DFT results

bare Pt(111), ordered monolayer of the sulfonic acid C10H5F17O3S (R-SO3H → RSO3* + ½ H2, R = 1H,1H,2H,2H-perfluorodecyl), 3 molecules per nm², 1 per cell by rev-vdW-DF2 (remark: not checked against measurements) -> energy of reaction per attached molecule starting from the unfunctionalised substrate and the gas (negative if downhill) -1.03 eV, grafting energy per unit area from the vapour onto the ungrafted surface (negative = favourable) -3.1 eV/nm², work function Φ of the uncoated substrate 5.98 eV